compound, case, functional, remark, a_iso(¹¹⁹Sn) [MHz], axial hyperfine parameter b(¹¹⁹Sn) in A∥ = a + 2b [MHz]
cassiterite (SnO2), "Sn vacancy, charge -1, spin 1/2, about C1 symmetry, nucleus: Sn with 6 O at 1.92 to 2.25 Å, 3.0 Å from the atom with the most spin", r2SCAN on HSE06 geometries, the state is in doubt; the isotropic part lacks core polarization, 81.2, 2.63